orthorhombic Zr3SiC [Cmcm], As_{Si} center, x_As = 16.7% by vdW-DF -> density of states within about 0.4 eV of the Fermi energy 0.610 states/eV per atom
PtGaGe [F-43m] by MACE-MPA-0 (machine-learned potential) -> min. optical phonon freq. at Γ (imag. as negative) 139.6 cm-1
(100) tetragonal Cs2PdH4 surface [P42/mnm], 9.2 Å thick film by HSE06 -> surface formation energy 0.16 J/m2
triclinic Ti3Al7 [P-1], neutral V_{Al} center (site 1 of 4), 30-atom host supercell by PBEsol -> density of states within about 0.4 eV of the Fermi energy 0.489 states/eV per atom
(100) orthorhombic CsCuSe surface [Cmcm], 8.2 Å thick film by mBEEF -> computed direct gap E_g,dir 0.521 eV
tetragonal Rh3Mg2Ga [P4/mmm] by PBEsol -> computed bandgap 0.00 eV
monoclinic In5Al3Sb8 [Cm], neutral V_{Sb} center (site 6 of 8), 48-atom simulation cell, with respect to the elemental phases by MS-PBEl (remark: doubtful: it includes the strain energy of another functional's geometry) -> E_form 1.94 eV
monoclinic ZrGeSi2O8 [Pm] by r2SCAN -> volume per atom 9.4 Å³/atom
rhombohedral Ti2FeCoSb2 [R3m] by r2SCAN (remark: doubtful) -> bulk modulus B 129 GPa
Ta2Nb2Pt5 [Immm] by LDA (remark: doubtful: it includes the strain energy of another functional's geometry) -> ΔH_mix relative to Ta4Pt5 (I4/mmm) and Nb4Pt5 (I4/mmm) -1.134 meV per atom
monoclinic ZrTaIr2Si2 [P21/m], Mo_{Ta} center, 1 out of 4 by PET-OMat-S (machine-learned potential) -> substitution energy E_sub 0.75 eV
(111) cubic Ti3Ga surface [Pm-3m], 13.7 Å thick film by r2SCAN -> mean nearest-neighbor separation 2.780 Å, film thickness measured between the outermost atomic centers 11.64 Å, minimum distance between any two atoms 2.757 Å
(010) orthorhombic ScZr4In surface [Cmmm], 14.1 Å thick film by r2SCAN+SOC (remark: doubtful: it includes the strain energy of another functional's geometry) -> surface formation energy 1.99 J/m2
W4Mo5 [I4/mmm], (110) surface, 6.7 Å film by HSE06 -> density of states within about 0.2 eV of the Fermi energy 0.643 states/eV per atom
tetragonal SnGe [P-4m2] by vdW-DF-cx -> density of states within about 0.4 eV of the Fermi energy 0.137 states/eV per atom
Na4AuCoO5 [Cmcm], neutral O vacancy (3-fold site), 44-atom cell by optB88-vdW -> total spin magnetic moment of the cell 12 Bohr magnetons, largest on-site spin moment 2.767 Bohr magnetons
tetragonal V2W [I4/mmm], neutral Vac_{V} center, 27-atom host supercell by HSE06 -> density of states within about 0.4 eV of the Fermi energy 0.985 states/eV per atom
trigonal Zn2Au10Ga9Sb9 [P31m], close dopant pair by r2SCAN -> lattice parameter along the a axis 7.589 Å, lattice constant c 13.20 Å, d_min(Zn–Zn) 2.720 Å
HfZrS2Se2, As_{S} center (next to 2 Hf and 1 Zr) in a sheet, 1 out of 12 by PET-MAD-S 1.6 (machine-learned potential) -> substitution energy E_sub 2.79 eV
(100) monoclinic In3Ga2P5 surface [C2], 18.0 Å thick film by PBEsol -> VBM depth below vacuum 4.68 eV
Cd3Zn4S7 [Cm], neutral Zn vacancy (site 2 of 4), 28-atom cell by DD-RSH-CAM -> computed ε(lowest unoccupied) − ε(highest occupied) 0.000 eV, largest on-site spin moment 0.426 Bohr magnetons
orthorhombic Li4AgCu [Amm2] by r2SCAN -> density of states within about 0.4 eV of the Fermi energy 0.325 states/eV per atom
orthorhombic Mg3In2Ga [Cmmm] by HSE06 -> computed bandgap 0.00 eV
cubic TiVRhGa [F-43m], Cu_{Rh} center, 1 out of 8 by PBEsol+DMFT -> highest long-lived on-site d-electron moment in the paramagnetic (PM) phase 2.514 Bohr magnetons, largest instantaneous d-shell magnetic moment 2.887 Bohr magnetons